stannite Cu₂ZnGeTe₄, substitutional Sn impurity at the Cu site (Sn_{Cu}), 1 in 8 by hybrid DFT (HSE06) (remark: doubtful) => substitutional energy 2.17 eV